DFT results

1. AsHgSb (P3m1, no. 156): DFT-PBEsol Debye temperature from elastic constants 160.1 K
2. Cd3CaO4 (Cmmm): DFT-PBEsol Debye temperature from elastic constants 392.5 K
3. Ge3Pt4SiZr4 (Pm, no. 6): DFT (r2SCAN) Debye temperature from elastic constants 369.9 K
4. VAu2 (P6/mmm): DFT (r2SCAN) (remark: not the ground state; doubtful) Debye temperature from elastic constants 231.5 K
5. La4Ag5Au (Amm2): DFT (r2SCAN) Debye temperature from elastic constants 150.9 K
6. YInCO (R-3m): DFT (r2SCAN) Debye temperature from elastic constants 467.0 K
7. PtY2Zn (P4/mmm, no. 123): hybrid DFT (HSE06) Debye temperature from elastic constants 263.0 K
8. Ni3Ta (Pmmn, no. 59): DFT-PBEsol Debye temperature from elastic constants 399.7 K
9. CuNi2Se6 (C2/m, no. 12): DFT (r2SCAN) (remark: doubtful: it relaxed to a cell whose proportions differ from the given one's by over 8%) Debye temperature from elastic constants 223.8 K
10. BiBr6InNa2 (R3, no. 146): DFT (r2SCAN) Debye temperature from elastic constants 117.5 K
11. SrGe2Te3 (P-3m1): rVV10+SOC Debye temperature from elastic constants 235.8 K
12. N4Ti3V2 (C2/m, no. 12): DFT-PBEsol Debye temperature from elastic constants 826.6 K
13. AlB2-type B2Ta (P6/mmm, no. 191): DFT-PBEsol Debye temperature from elastic constants 658.0 K; vs experiment: Debye temperature = 452 K (calorimetric, low-temperature heat capacity)
14. H2Na2Te (C2/c, no. 15): AM05 Debye temperature from elastic constants 219.4 K
15. HgTe (Pnma): r2SCAN+D3(BJ) Debye temperature from elastic constants 108.6 K; vs experiment: HgTe (F-43m): Debye temperature = 141.5 K
16. HfZrW2C4 (P2/m): DFT (r2SCAN) Debye temperature from elastic constants 610.4 K
17. AlNaSe2 (P-3m1, no. 164): DFT (r2SCAN) Debye temperature from elastic constants 337.5 K
18. FrAg2CuTe2 (C2/m), on the lattice of FrAg2CuSe2: GAM Debye temperature from elastic constants 121.9 K
19. Pd3Pt3W2 (C222, no. 21): DFT-PBEsol Debye temperature from elastic constants 354.5 K
20. Cd3Se3TeZn (R3m, no. 160): DFT-PBEsol Debye temperature from elastic constants 190.5 K
21. Na4CdAs2 (R-3m): hybrid DFT (HSE06) Debye temperature from elastic constants 216.5 K
22. AsCNb3 (Cmcm, no. 63), at the lattice parameters of V3CAs: DFT (r2SCAN) Debye temperature from elastic constants 574.4 K
23. RbMg4PAs2 (P4/mmm): AM05 Debye temperature from elastic constants 253.9 K
24. GeNiSiZr2 (C2/m, no. 12): DFT-PBEsol Debye temperature from elastic constants 438.1 K
25. FeRe5 (Cmmm, no. 65): DFT (r2SCAN) Debye temperature from elastic constants 389.6 K
26. TiBi2Sb (Cmc21), on the lattice of HfBi2Sb: DFT-PBEsol Debye temperature from elastic constants 199.4 K
27. MnZnZr2 (P4/mmm, no. 123): hybrid DFT (HSE06) Debye temperature from elastic constants 394.6 K
28. monoclinic Nb6C5 (C2/m): DFT-PBEsol Debye temperature from elastic constants 684.0 K
29. ordered Ge0.2Si0.8 (I4_1/amd, no. 141): DFT-PBEsol Debye temperature from elastic constants 537.7 K
30. CTa (P6_3/mmc, no. 194), NiAs-type starting geometry: PET-MAD-S 1.6 (machine-learned potential) Debye temperature from elastic constants 534.3 K; vs experiment: CTa (NaCl type, Fm-3m): Debye temperature = 459 K (298 K, diffraction, X-ray Debye-Waller factors)
31. L10 RhTi: hybrid DFT (HSE06) Debye temperature from elastic constants 344.2 K; vs experiment: RhTi (phase not stated): Debye temperature = 383 K (calorimetric)
32. La3Al15Zr5O37 (Cc): DFT-PBEsol (remark: doubtful: the cell isn't fully relaxed) Debye temperature from elastic constants 563.2 K